Simulation summary

- BeLi₂SnS₄ (I-4, No. 82): PET-OMat-S (machine-learned potential) volume 20 Å³ per atom
- VPd (P4/mmm, No. 123): revTPSS formation energy -0.2 eV per atom
- ZrPdAuSn (F-43m, No. 216): HSE12s volume 19 Å³ per atom
- In5P2As3 (Cm): r²SCAN0 volume 27 Å³ per atom
- Sc2ZrGa (P4/mmm): optB86b-vdW formation energy -0.3 eV per atom
- Ru₃AlNi₂ (P3m1, No. 156): BEEF-vdW volume 13 Å³ per atom
- half-Heusler TiPtGe (F-43m, No. 216), at 6 GPa: LDA calculated smallest direct gap 1.845 eV
- V₂Pt (Fmmm, No. 69), on the lattice of V2Ni: HISS lowest optical phonon at the zone centre (negative if imaginary) 115.1 cm⁻¹